Simulation summary

formula  case  method  remark  reaction energy with each species adsorbed separately [eV]
the reaction H2* → 2 H* on Al/Sc-terminated Al3Sc(111) precovered with 6.0 I per nm²  1.16 nm² cell  RPBE//rev-vdW-DF2  not checked against measurements  -0.26
step HCOOH* → HCO* + OH* on the (110) surface of molybdenum precovered with 2.3 (EtCp) per nm²  1.75 nm² surface supercell  optB88-vdW//rev-vdW-DF2  not checked against measurements  -1.31